DFT results

ωB97M-V without VV10//ωB97X-D3(BJ) run on gaseous GaH(OEt), name: ethoxohydridogallium finished: dipole moment = 1.31 D
PBE0-D3(BJ) run on gaseous NI2 finished: dipole moment = 1.09 D, ε_HOMO = -7.23 eV, calculated E_LUMO − E_HOMO = 3.63 eV, ZPE = 7.4 kJ/mol, standard molar entropy at 298 K = 310 J/(mol K), harmonic frequency of the mode with the highest IR intensity = 620 cm^-1
scalar-relativistic r2SCAN run on an isolated pair of neutral Na and La atoms, lowest electronic state found, positive if the La end is positive finished: permanent dipole moment (PDM) at R = 1.8 Å = 0.68 D, permanent dipole moment (PDM) at R = 2 Å = 0.21 D, permanent dipole moment (PDM) at R = 2.2 Å = -0.25 D, permanent dipole moment (PDM) at R = 2.4 Å = -0.67 D, permanent dipole moment (PDM) at R = 2.6 Å = -0.91 D, permanent dipole moment (PDM) at R = 2.8 Å = 0.49 D
ωB97M-V without VV10//ωB97X-D3(BJ) run on gaseous LaEtCl2, name: dichloro(ethyl)lanthanum finished: dipole moment = 4.17 D